La2ZnGa2 in C2/m, neutral native gallium interstitial (Ga_i), 30 atoms per supercell, pure elements as reference | GGA-PBEsol | formation energy: 0.4 eV
TiNi7 in Fm-3m, Hf substituting for Ti, 1 in 4 | GGA-PBEsol | density of states within about 0.4 eV of the Fermi level: 1.339 states/eV per atom | spin polarisation near the Fermi level: -22.84 % | net spin moment of the cell: 6.491 μB | largest spin moment on one atom: 0.416 μB
FePdNi4(1 1 0) slab in C2/m, 9.6 Å slab | r2SCAN meta-GGA | magnetic moment: 1.1 μB per atom
Mg2ZrRh in C2/m | r2SCAN meta-GGA | lattice constant a: 6.126 Å | lattice constant b: 6.126 Å | lattice constant c: 8.848 Å
ZrTiTa2Si8 in Amm2, neutral H interstitial, 36-atom cell | HSE06 hybrid DFT | density of states within about 0.4 eV of the Fermi level: 0.347 states/eV per atom
Ba3Ga4Si2(1 1 0) slab in C2/m, 8.1 Å slab | GGA-PBEsol | work function: 3.3 eV
BaSrMgGa2As4 in Cm | WC (remark: doubtful: it includes the strain energy of another functional's geometry) | energy of mixing from Sr2MgGa2As4 and Ba2MgGa2As4 in the C2/m structure: 3.725 meV/atom
Sc2Ge2Te5 in R3m, neutral Ge vacancy (site 2 of 2), 36-atom cell | DFT-LDA | density of states within about 0.4 eV of the Fermi level: 0.267 states/eV per atom
strontium mononitride(0 0 1) slab in C2/m, 13.3 Å slab | HSE06 hybrid DFT (remark: doubtful: it includes the strain energy of another functional's geometry) | surface energy: 0.6 J/m²
SrMoF6 in P312, neutral native fluorine interstitial (F_i), 24 atoms per supercell, pure elements as reference | HSE06 hybrid DFT (remark: doubtful: it includes the strain energy of another functional's geometry) | formation energy: -2.0 eV
InGa5AsSb5 in P2, neutral Ga vacancy (site 2 of 3), 24-atom cell | GGA-PBEsol | calculated gap between filled and empty levels: 0.000 eV
ordered Hf0.5Ti0.5SSe in Pm, freestanding sheet, 1 monolayer | DFT-LDA (remark: doubtful: the gap is so narrow that the bands may be crossed or inverted) | calculated band gap: 0.0 eV
alpha-quartz silicon dioxide in P3221, tin incorporated on the silicon sublattice (Sn_Si), sublattice concentration 1/9 | HISS | calculated widest gap near the Fermi level: 7.232 eV | calculated gap between filled and empty levels: 7.232 eV; vs expt.: undoped SiO2 (quartz, P3121): band gap 9.0 eV (approximate)
ramsdellite titania, manganese incorporated on the titanium sublattice (Mn_Ti), sublattice concentration 1/16 | GGA-PBEsol | substitution energy: 4.3 eV
In3Ga5Se6S2 in Pm, Al substituting for Ga (site 4 of 5), 1 in 10 | r2SCAN+D3(BJ) | substitution energy: -0.4 eV
CaNiIn4 in Cmcm, (110) surface, 4.2 Å film | r2SCAN meta-GGA | surface energy: 0.9 J/m²